r2SCAN+rVV10 shifted to the HSE06 gap run on Nb(AsF6)F4 (P-1, triclinic) finished: 589 nm refractive index along an indicatrix axis inclined at 38° to b = 1.49, RI at 589 nm (vibration direction 6° from a) = 1.51, index of refraction at 589 nm for light polarized 38° from the c-axis = 1.53
r2SCAN run on Zr3Ru2Cu (P4/mmm) finished: Re(ε) at 633 nm = -0.84, imaginary part of the dielectric constant at a wavelength of 633 nm = 22
r2SCAN run on Rh2Pd3Pt3 (Pmmm, orthorhombic) finished: Fermi-level DOS including spin-orbit effects = 1.35 per eV per atom
r2SCAN run on Sc6As2TeS3 (C2/m, monoclinic) finished: 3d-projected local density of states at the Fermi level per eV per scandium atom = 0.68, 4s-projected local density of states at the Fermi level per eV per arsenic atom = 0.003, 4p-projected local density of states at the Fermi level per eV per arsenic atom = 0.067, 5s-projected local density of states at the Fermi level per eV per tellurium atom = 0.003, 5p-projected local density of states at the Fermi level per eV per tellurium atom = 0.070, 3p-projected local density of states at the Fermi level per eV per sulfur atom = 0.040
r2SCAN+rVV10 shifted to the HSE06 gap run on Ba3PbBr4F4 (P4mm) finished: refractive index extrapolated to infinite wavelength = 1.88, high-frequency relative permittivity = 3.54, real part of the complex refractive index at 589 nm = 1.92, Δn(λ → ∞) = 0.028, birefringence at a wavelength of 589 nm = 0.032, Abbe's number = 31
r2SCAN run on MgZr(SO4)3 (R3c) finished: atomic volume = 14.6 Å3/atom
r2SCAN+rVV10 run on Cs6BrF5 (C2/m) finished: electron effective mass mn* (density of states) = 0.41 mₑ, effective DOS Nc (T = 300 K) = 6.7e+18 cm⁻³, energy offset of the second conduction band from the first = 1.00 eV, effective mass of a hole (m*h) = 2.1 mₑ, hole DOS effective mass = 13 mₑ, hole effective density of states (Nv) at room temperature = 1.2e+21 cm⁻³
r2SCAN run on Zr2PdH2 (I4/mmm, tetragonal) finished: atomic volume = 12.9 Å3/atom
r2SCAN+U run on BaCo2Si2O7 (C2/c) finished: bulk modulus B0 = 66 GPa
r2SCAN run on Li3Er2BiS6 (C2/m, monoclinic) finished: me* (4° from [101]) = 0.51 mₑ, effective electron mass in the b direction = 0.60 mₑ, me* (2° from [10−1]) = 0.82 mₑ
r2SCAN run on Ta2Nb5Ni6 (R-3m, rhombohedral) (remark: metallic, and in good metals electrons carry most of the heat) finished: K/G = 2.30, longitudinal acoustic velocity = 5.70 km s⁻¹, transverse speed of sound = 2.99 km s⁻¹, average speed of sound = 3.35 km s⁻¹, Debye characteristic temperature = 411 K, minimal lattice thermal conductivity (k_min) = 1.1 W m-1 K-1
r2SCAN run on LaRh6In5 (Cmmm) finished: electric field gradient (EFG) Vzz at lanthanum nuclei = 4.92 ×10²¹ V/m², La quadrupolar asymmetry parameter ηQ = 0.27, modulus of the lanthanum nuclear quadrupole coupling e²Qq/h = 24.5 MHz, position of the highest-frequency peak in the lanthanum NQR spectrum = 5.22 MHz
r2SCAN run on Rb2IF5 (P-1) finished: me* (11° from [110]) = 4.1 mₑ, me* (4° from [101]) = 5.6 mₑ, me* (7° from [1−1−1]) = 8.7 mₑ
r2SCAN+rVV10 run on C8H18ClLiN2O4 (Fdd2, orthorhombic) finished: Bader partial charge averaged over Li sites = 0.91 e, Bader partial charge averaged over C sites = 0.62 e, Bader partial charge averaged over O sites = -1.32 e, Bader partial charge averaged over N sites = -1.10 e, Bader partial charge averaged over H sites = 0.14 e, Bader partial charge averaged over Cl sites = -0.81 e
r2SCAN run on MgZn2(AsO4)2 (P21/c, monoclinic) finished: O 2p orbital occupancy per atom = 5.1, mean energy of the filled oxygen 2p states measured from the valence band edge = -2.48 eV
r2SCAN run on MgAl2O4 (magnesium aluminate) (Cm, monoclinic) finished: effective electron mass in the a direction = 0.41 mₑ, effective electron mass in the b direction = 0.41 mₑ, conduction-band effective mass normal to the (001) plane = 0.50 mₑ